Calculated properties

## decomposition of surface-bound CH2C(O)CHC(CH2)O to surface-bound CH2C(O)CHC(CH)O and H on Rh(111) with 3.0 coadsorbed I atoms per nm², 1.01 nm² cell
rev-vdW-DF2 results
carbon-hydrogen distance in the activated complex (bond being broken): 1.62 angstrom
magnitude of the imaginary vibrational wavenumber at the saddle point, slab kept rigid: 757 cm⁻¹
q_Bader(ads) at the TS: -0.79 e
change in forward activation energy on including zero-point energy: -0.16 eV

## HCN(ads) → CN(ads) + H(ads) on the Ru(0001) surface
rev-vdW-DF2 results
carbon-hydrogen distance in the activated complex (bond being broken): 1.47 angstrom
magnitude of the imaginary vibrational wavenumber at the saddle point, slab kept rigid: 791 cm⁻¹
q_Bader(ads) at the TS: -0.71 e
change in forward activation energy on including zero-point energy: -0.15 eV